At the GGA-PBEsol level, C3GeSi4 [P-43m] shows a formation energy referenced to the F-43m phases of SiC and SiGe of 396.9 meV atom⁻¹.